Crystal, Space group, Case, Functional, Remark, Result
HfCuZn2, F-43m, -, HSE06, without LO-TO splitting, highest-frequency Γ mode without LO–TO splitting 196 cm-1
TaNbRu4Cu2, I4/mmm, -, SevenNet-0 (machine-learned potential), -, bulk modulus K 234 GPa
WPtCu, P-6m2, on the lattice of NbPtCu, LDA, -, mean density of states in a window of roughly ±0.2 eV centred on E_F 0.431 states/eV per atom; ⟨v_F⟩ 5.410 10⁵ m/s
TaAl, P6_3/mmc, -, r2SCAN, -, Θ_D (elastic) 410.0 K
BaAgSn3, I4mm, -, HISS, without LO-TO splitting, highest-frequency Γ mode without LO–TO splitting 169 cm-1
Mn2Ge, P63/mmc, +1.5% shear strain between [0001] and [11-20], HISS, -, net spin moment 3.0 Bohr magnetons per atom
Rb2CaClI3, Immm, -, MACE-MPA-0 (machine-learned potential), -, bulk modulus K 13 GPa
LiLa2AuO2Te2, P-4m2, "(001) biaxial strain, ε_∥ = +1.5%, ε_⊥ = 0", r2SCAN, -, ⟨d_NN⟩ 2.627 Å; distance from tellurium to the closest atom in its first coordination shell 2.822 Å; longest Te–neighbour distance in the first coordination sphere 2.822 Å
La2SSeH2, P-3m1, -, r2SCAN, -, cell volume per atom 19 Å^3/atom
MgP2, I4122, on the lattice of MgAs2, HSE06, -, "calculated direct gap E_g,dir 1.771 eV"
Rh2AgZn3, Cmmm, -, revTPSS, -, mean density of states in a window of roughly ±0.2 eV centred on E_F 0.160 states/eV per atom
LaNb2Ru3, P4/mmm, +2.4% equibiaxial strain in (100), PBEsol, without LO-TO splitting, highest-frequency Γ mode without LO–TO splitting 249 cm-1
MgPb5, P-62m, -, PBEsol, -, bulk modulus K 45 GPa
Y2LuAlO6, R-3, -, PBEsol, -, static dielectric constant κ 18
Zr2NiAl, Pmm2, -, PBEsol, -, mean density of states in a window of roughly ±0.2 eV centred on E_F 1.016 states/eV per atom; ⟨v_F⟩ 1.951 10⁵ m/s; G_H 27.22 GPa; isotropic Young's modulus in the Voigt–Reuss–Hill (VRH) scheme 75.42 GPa; Poisson's ratio (Hill) 0.385; longitudinal sound velocity v_l (polycrystalline) 4.792 km/s
BaMg2Ag4, I4/mmm, -, PBEsol, -, formation energy from the elements -0.2 eV per atom